Compound & Case & Method & Remark & Result \\
\hline
β-Si3N4(0001) with 6.0 NH2 and 6.0 NH per nm² & reaction N-H* + SiH2(NHtBu)2 → N-SiH(NHtBu)2* + H2 (first ligand exchange), 1.50 nm² cell & rev-vdW-DF2//r2SCAN+rVV10 & r2SCAN+rVV10 missed its lab check on barriers; a higher saddle may lie on the way & activation barrier (from the adsorbed state) 1.34 eV; transition-state energy (relative to the separated reactants) 0.78 eV; reverse barrier (from the adsorbed products) 1.87 eV; overall barrier (largest rise from any state to a later one, desorption included) 1.34 eV \\
amorphous SiO2 slab terminated with OH at an areal density of 4.1 nm⁻² & etch step (*O)Si(OH)3 + H2O(g) → *OH + Si(OH)4(g) (H2O breaking the last Si-O back bond, with a neighbouring group of the surface as the proton's relay; once the site has reacted with 2 H2O), initial d(Si-O) = 1.61, 1.61, 1.63, 1.65 Å at the reacting Si, 1.63 Å bond broken, cell area 1.45 nm² & RPBE//r2SCAN+rVV10 & r2SCAN+rVV10 missed its lab check on barriers; one patch of a glass that a learned potential made; one site of one small amorphous model; the surface is metastable, as it has a lower form & activation barrier (from the adsorbed state) 1.68 eV; transition-state energy (relative to the separated reactants) 1.54 eV; reverse barrier (from the adsorbed products) 1.59 eV; overall barrier (largest rise from any state to a later one, desorption included) 1.68 eV \\
Ge(111) surface with all other surface sites capped by H & reaction Br* + H* → HBr(g) (recombinative desorption) at two neighbouring top atoms (Ge-Br and Ge-H), cell cross-section 1.25 nm² parallel to the surface & rev-vdW-DF2//r2SCAN+rVV10 & r2SCAN+rVV10 missed its lab check on barriers; no saddle was found & activation barrier 2.13 eV \\
Si0.5Ge0.5(100)-(2×1):H (1 H per dimer atom) & reaction Si-H* + BuSH → Si-SBu* + H2 (BuSH = butanethiol), cell footprint 1.22 nm² & rev-vdW-DF2//r2SCAN+rVV10 & r2SCAN+rVV10 missed its lab check on barriers; one random arrangement of the alloy & activation barrier (from the adsorbed state) 1.46 eV; transition-state energy (relative to the separated reactants) 1.08 eV \\
pristine Cu(110) & reaction aniline → NHPh* + H* (by N-H scission), cell footprint 1.08 nm² & rev-vdW-DF2//r2SCAN+rVV10 & r2SCAN+rVV10 missed its lab check on barriers & activation barrier (from the adsorbed state) 1.25 eV; transition-state energy (relative to the separated reactants) 0.03 eV \\
Cl-covered Si(110) & reaction AsH3(g) + Cl* → AsH2* + HCl(g) (exchange with a surface group; the two bonds swap partners) at a surface Si atom, 1.25 nm² cell & HSE06-D3(BJ)//r2SCAN+rVV10 & not checked against measurements; includes the strain of a crowded layer & activation barrier (from the adsorbed state) 3.12 eV; transition-state energy (relative to the separated reactants) 2.91 eV \\
otherwise H-covered 4H-SiC(0001) with bilayer steps & reaction NH3(g) → NH2* + H* (dissociative adsorption) at two neighbouring atoms of a step's edge (bare C and bare C), 2.62 nm² cell & rev-vdW-DF2//r2SCAN+rVV10 & r2SCAN+rVV10 missed its lab check on barriers; a spin crossing wasn't calculated & activation barrier (from the adsorbed state) 0.18 eV; transition-state energy (relative to the separated reactants) -1.15 eV; reverse barrier 1.72 eV \\
TiN(111), with a full layer of NH in the places of the next N & reaction N-H* + Hf(NMe2)4 → N-Hf(NMe2)3* + HNMe2 (first ligand exchange), cell cross-section 0.93 nm² parallel to the surface & RPBE//r2SCAN+rVV10 & r2SCAN+rVV10 missed its lab check on barriers; crowded by its periodic images & activation barrier (from the adsorbed state) 1.86 eV; transition-state energy (relative to the separated reactants) 2.65 eV; reverse barrier (from the adsorbed products) 0.07 eV \\
vitreous Al2O3 & reaction Al-O + H2 → Al-H + H-O of one molecule with one Al-O bond, attack on Al bonded to 5 O, cleaving one typical 1.79 Å bond to O that links 3 Al, at 121° and 129° to that bond & r2SCAN+rVV10 & barely checked against measurements; a learned potential made the glass; probably about 0.2 eV too low, to judge by coupled cluster on molecules; the search is unsure in glasses with a metal; includes the molecule's move from another atom, where it may react more easily; the attacked bond doesn't fully break; a higher saddle may lie on the way & activation barrier (from the molecule's lowest state beside the bond) 1.65 eV \\
aminated monoclinic HfO2(001), with 3.8 bridging NH2 and 3.8 bridging OH per nm² & reaction N-H* + MoO2Cl2 → N-MoO2Cl* + HCl (first ligand exchange), cell cross-section 1.06 nm² parallel to the surface & HSE06-D3(BJ)//r2SCAN+rVV10 & r2SCAN+rVV10 missed its lab check on barriers; a higher saddle may lie on the way; a lower path may exist & activation barrier (from the adsorbed state) 1.64 eV; transition-state energy (relative to the separated reactants) -0.50 eV; reverse barrier (from an intermediate) 0.92 eV; overall barrier (largest rise from any state to a later one, desorption included) 2.09 eV \\
pristine Mo(110) & reaction Mo(C6H6)2 → C12H11Mo* + H* (by C-H scission) at a full inhibitor layer of butanethiol (bound by BuSH → C4H9S* + ½ H2; 5.9 per nm²), cell footprint 1.54 nm² & r2SCAN+rVV10 & not checked against measurements; from a constrained structure, not a true saddle; the inhibitors move aside, over an unknown barrier & activation barrier (from the adsorbed state) 6.76 eV \\
bare monoclinic ZrO2(-111) & etch step CH3Cl(g) → CH3 (on 1 O) + Cl (on 1 Zr) (CH3Cl breaking its C-Cl bond), 1.33 nm² cell & rev-vdW-DF2//r2SCAN+rVV10 & not checked against measurements & activation barrier (from the adsorbed state) 1.36 eV; transition-state energy (relative to the separated reactants) 0.71 eV; reverse barrier 1.99 eV; overall barrier (largest rise from any state to a later one) 1.36 eV \\